Simulation summary

formula	symmetry	system	functional	highest power factor over relaxation time (300 K) [×10¹⁰ W/(m K² s)]	highest power factor over relaxation time (600 K) [×10¹⁰ W/(m K² s)]	highest power factor over relaxation time (900 K) [×10¹⁰ W/(m K² s)]
CuAu-ordered InGaP2	P-4m2, #115	electrons in the conduction band	HSE06+SOC	6.7	33	80
lonsdaleite silicon	-	electrons in the conduction band	HSE06+SOC	27	82	150